First-principles data

According to r²SCAN+U, Ba$_{7}$MnFe$_{6}$F$_{34}$ [C2/m, No. 12] has an occupation n_5p per Ba atom of 6.0, a centre of gravity of the occupied Ba 5p states with respect to the top of the valence band of -11.08 eV, an occupation n_3d per Mn atom of 5.1, a centre of gravity of the occupied Mn 3d states with respect to the top of the valence band of -1.90 eV, an occupation n_3d per Fe atom of 5.5 and a centre of gravity of the occupied Fe 3d states with respect to the top of the valence band of -7.06 eV.